| formula | method | remark | result |
|---|---|---|---|
| P4/mmm NbIr(100) on Im-3m W(110) | r2SCAN+rVV10 | - | ideal work of separation 5.55 J/m²; shortest interatomic distance across the interface 2.55 Å; work function difference (film minus the substrate) -0.338 eV |
| Li2PdO2(001) (Immm) on a Si(111) (Fd-3m) substrate, lattice match 4 | r2SCAN+rVV10 | - | ideal work of separation 2.50 J/m²; shortest interatomic distance across the interface 1.63 Å; interfacial dipole shift -1.15 eV |
| Pd(001) bonded to brookite-type TiO2(110) | r2SCAN+rVV10 | - | interfacial separation 1.86 Å |
| TiN(100) (Fm-3m) on a ZnSe2(100) (Pa-3) substrate | r2SCAN+rVV10 | - | shortest interatomic distance across the interface 2.50 Å; interfacial dipole shift -1.40 eV |
| Pt(100) (Fm-3m) on a TbN(100) (Fm-3m) substrate | r2SCAN+rVV10 | - | shortest interatomic distance across the interface 2.15 Å; interfacial dipole shift 2.44 eV |
| Ga0.4375Al0.5625N/GaN, pseudomorphic on GaN(0001) | HSE06 with spin–orbit coupling | this method failed a lab check: barrier for holes | valence band offset ΔE_v (positive if lower in the second layer) -0.347 eV |
| LaRh2(111) (Fd-3m) on a GaGeTe(0001) (R-3m) substrate | r2SCAN+rVV10 | this method failed a lab check: work of separation | ideal work of separation 1.20 J/m² |
| In(101) bonded to HfSiO4(101) | r2SCAN+rVV10 | - | interfacial separation 2.50 Å |